Calculations on RbAu3S2 (space group P-3m1, No. 164) with HSE06 yield a calculated bandgap of 2.35 eV.
With HSE06, we obtain for CdC12N2H10Br2 (space group P-1) a calculated bandgap of 3.19 eV.
Calculations on C16H18N2O9 (space group P1, No. 1) with HSE06 yield a calculated bandgap of 3.64 eV.
With HSE06, we obtain for BaSrAu2Bi2 (space group P-3m1) a calculated bandgap of 0.00 eV.
Calculations on K5MnH8 (space group Cmmm, No. 65) with r2SCAN yield a calculated bandgap of 0.90 eV.
With HSE06, we obtain for USnS3 (space group Pnma, No. 62) a calculated bandgap of 2.06 eV.
With HSE06, we obtain for CaBiUO2 (space group I4mm, No. 107) a calculated bandgap of 0.00 eV.
With HSE06, we obtain for CaPd3Ge2 (space group C2/m, No. 12) a calculated bandgap of 0.00 eV.
Calculations on Mg2SbN (space group P63/mmc) with HSE06 yield a calculated bandgap of 0.00 eV.
With HSE06, we obtain for Li2PbRuF8 (space group C2/m) a calculated bandgap of 2.64 eV.
With HSE06, we obtain for BaSc2F8 (space group C2/m, No. 12) a calculated bandgap of 8.03 eV.
With HSE06, we obtain for C14H12ClNO2 (space group P-1, No. 2) a calculated bandgap of 4.08 eV.
Calculations on Rb2(O2)F2 (space group P21/c, No. 14) with HSE06 yield a calculated bandgap of 3.57 eV.
Calculations on Na3In3VCl8 (space group R-3m, No. 166) with HSE06 yield a calculated bandgap of 2.24 eV.
With HSE06, we obtain for Ba3(Te2O5)(TeO3)Br2 (space group Pnma, No. 62) a calculated bandgap of 4.50 eV.
Calculations on Ba2RhO3F (space group P4/nmm, No. 129) with HSE06 yield a calculated bandgap of 1.55 eV.
With HSE06, we obtain for Sr2Al6O11 (space group Pnnm) a calculated bandgap of 5.93 eV.
With HSE06, we obtain for C2H18CoN2O12S2 (space group P-1, No. 2) a calculated bandgap of 5.04 eV.
Calculations on Zn2As2O7 (zinc pyroarsenate) (space group C2/c, No. 15) with HSE06 yield a calculated bandgap of 4.20 eV.
With r2SCAN, we obtain for NH4KI2 (space group I41/amd) a calculated bandgap of 4.29 eV.
Calculations on Ag3SbTe4 (space group C2/m, No. 12) with HSE06 yield a calculated bandgap of 0.00 eV.
With r2SCAN, we obtain for FeCoPt2 (space group Cmmm, No. 65) a calculated bandgap of 0.00 eV.
With HSE06, we obtain for Cs3NaZn2Cl8 (space group P-3m1) a calculated bandgap of 6.11 eV.
Calculations on LuNiH4 (space group Cmcm, No. 63) with HSE06 yield a calculated bandgap of 0.00 eV.
With HSE06, we obtain for Ba2NbN3 (space group Cmce, No. 64) a calculated bandgap of 2.90 eV.
With r2SCAN, we obtain for CdAu2F8 (space group P4/mcc, No. 124) a calculated bandgap of 2.35 eV.
Calculations on BaMgBe2Cl8 (space group R-3, No. 148) with HSE06 yield a calculated bandgap of 6.57 eV.
Calculations on Cd5MnBr12 (space group C2/m, No. 12) with HSE06 yield a calculated bandgap of 3.85 eV.
With HSE06, we obtain for NaTl2NbSe4 (space group I-4, No. 82) a calculated bandgap of 2.44 eV.
Calculations on KPu(PO4)2 (space group C2/m, No. 12) with r2SCAN yield a calculated bandgap of 1.00 eV.
Calculations on TlCeHgTe3 (space group Cmcm, No. 63) with r²SCAN+rVV10 yield a calculated bandgap of 0.82 eV.
With r2SCAN, we obtain for HfNb2In (space group Imm2, No. 44) a calculated bandgap of 0.00 eV.